- CuMoTeO$_6$ (P2$_1$2$_1$2, no. 18): r²SCAN+rVV10 elastic constant (C11) 177 GPa, elastic constant (C12) 74.8 GPa, elastic constant (C13) 38.2 GPa, elastic constant (C22) 134 GPa, elastic constant (C23) 16.4 GPa, elastic constant (C33) 86.8 GPa
- CePa$_3$Se$_8$ (R$\bar{3}$m, no. 166): r²SCAN+rVV10 sizes of spin moments (with spin-orbit coupling, Ce) 0.91 μB, net spin moment (with spin-orbit coupling) 2.71 μB per formula unit
- tetragonal Rb3MnH5 (I4/mcm): r²SCAN energy above hull 0.0 meV/atom, cohesive energy 2.14 eV/atom, density 2.79 g/cm³
- CaYAuSi$_3$ (Fmmm, no. 69): r²SCAN reflectance (450 nm) 47 %, reflectance (550 nm) 44 %, reflectance (633 nm) 45 %, reflectance (650 nm) 45 %